At the r2SCAN meta-GGA level, ScNiC [P4_2/mmc] (remark: metallic, and in good metals electrons carry most of the heat) shows a B/G ratio of 2.10, a longitudinal wave velocity of 7.32 km/s, a transverse speed of sound of 3.95 km/s, a v_m of 4.41 km/s, a Debye temperature θ_D of 558 K and a minimum phonon thermal conductivity of 1.5 W/(m·K).